crystal, symmetry, functional, net magnetic moment [μB per atom]
SrZnPdF6, "P312, #149", r2SCAN, 0.22
ordered Ba1.5Sr0.5YbReO6, "Cm, #8", r2SCAN, 0.10
Ca2CoAlO5, "P1, #1", r2SCAN+U, 0.33
CoNiGe, "Pnma, #62", r2SCAN, 0.00
Sr3RhTiO7, "I4mm, #107", r2SCAN, 0.09
Bi2NiO6, "Pnnm, #58", r2SCAN+U, 0.00
K4CeY3S8, "R-3m, #166", r2SCAN+rVV10, 0.06
Na2PbUS4, P2/m, r2SCAN, 0.00
LiCo(SeO4)2, "C2/m, #12", r2SCAN+U, 0.00
Cs2LiVCl6, "P-3m1, #164", r2SCAN+U+rVV10, 0.00
Rb2PaUTe4, "P2/m, #10", r2SCAN+rVV10, 0.00
MnRh3In2, "Cmmm, #65", r2SCAN, 0.79
V2Cl3F, "C2/m, #12", r2SCAN+U+rVV10, 0.00
La5Re2O12, "C2/m, #12", r2SCAN, 0.00
Ba3MgRe2O9, P-3m1, r2SCAN, 0.00
TaV2Mn3, P4/mmm, r2SCAN, 0.00
ScTiIr, "P-62m, #189", r2SCAN, 0.00
Fr2PaF6, "P-3m1, #164", r2SCAN, 0.11
Co2AlSi, "Fm-3m, #225", r2SCAN, 0.31
Sr3Mn4Ge4, "I-43m, #217", r2SCAN, 0.00
Sr2FeGeN, "P2_1/m, #11", r2SCAN, 0.00
Ba2YTi3O8, "P4/mmm, #123", r2SCAN+U, 0.00
Y3NiGa2, "Pnma, #62", r2SCAN, 0.06
K3NpS4, "P2/c, #13", r2SCAN+rVV10, 0.00